First-principles data

1. antiperovskite Ti3AlC, substitutional Ta on the Ti site (Ta_Ti), 1 of 24 replaced: GGA-PBEsol mean density of states in a window of roughly ±0.4 eV centred on E_F 0.677 states/eV per atom
2. WP2 [Cmc21], Ge substituting for W, 1 in 12: HSE mean density of states in a window of roughly ±0.4 eV centred on E_F 0.182 states/eV per atom
3. famatinite In0.25Ga0.75As, substitutional Si on the Ga site (Si_Ga) (site 2 of 2), 1 of 12 replaced: HSE calculated largest energy gap near the Fermi level 0.851 eV, calculated HOMO-LUMO gap 0.000 eV [experimental value: In0.25Ga0.75As (alloy, F-43m): band gap = 1.18 eV (film, strained on GaAs, optical measurement)]
4. Nb2VSe4 [C2/m]: r²SCAN (remark: not the ground state) lattice parameter along the a axis 13.81 Å, length of lattice vector b 3.536 Å, lattice parameter c 6.342 Å, ρ 6.584 g cm⁻³, mean nearest-neighbour distance 2.584 Å, interaxial angle β in the conventional cell 115.8 °
5. CaFeCoC2 [I-4m2], (100)-oriented surface, 10.2 Å slab: DFT-LDA (remark: doubtful: it includes the strain energy of another functional's geometry) surface energy per unit area 2.57 J m-2
6. TlGeSbBr6 [P312], neutral H interstitial, 27-atom cell: GGA-PBEsol net spin magnetic moment per cell 1 μB, max. atomic spin moment m_s 0.854 μB
7. In4GaP4As [I-4m2], (100) surface, 6.2 Å film: PBEsol+D3 valence band maximum below the vacuum level 4.97 eV
8. Sr2ZnGa4Ge3 [P-4m2], neutral Ge vacancy (V_Ge) (4-fold site), supercell of 40 atoms: r²SCAN mean outward relaxation of the nearest neighbours around the defect -0.076 Å, largest displacement of a host atom 0.086 Å
9. MgCuAs [P3m1], (11-20)-oriented surface, 4.1 Å slab: DFT-LDA EA 4.24 eV
10. ordered Sr0.375Ca0.625 [R-3m], (11-20)-oriented surface, 10.0 Å slab: optB88-vdW (remark: doubtful: it includes the strain energy of another functional's geometry) surface energy per unit area 0.51 J m-2
11. FeRh4Ni [Pm]: GGA-PBEsol V/N 12.9 A^3/atom
12. Ti2CrRh2CoAl2 [P-4m2], substitutional Pt on the Rh site (Pt_Rh) (site 1 of 2), 1 of 8 replaced: mBEEF mean density of states in a window of roughly ±0.4 eV centred on E_F 0.566 states/eV per atom, net spin magnetic moment per cell 14.01 μB, max. atomic spin moment m_s 2.361 μB